Formula	System	Functional	Remark	Result
interface-adjacent O vacancy for o-HfO2(100) on a-Al2O3	site in the amorphous Al2O3 film, 5.1 Å off interface 2, CN = 3 (Al)	HISS	one site in one model; a metastable level in HSE06; the same calculation in HSE06 missed its lab check	E_t − E_V (+1/0, o-HfO2) 3.99 eV
an O vacancy near the interface of orthorhombic HfO2(100) on amorphous SiO2	0.7 Å into the orthorhombic HfO2 from interface 1	HISS	one site in one model; the same calculation in HSE06 missed its lab check	E_t − E_V (0/-1, o-HfO2) 6.48 eV; E_t − E_V (-1/-2, o-HfO2) 6.63 eV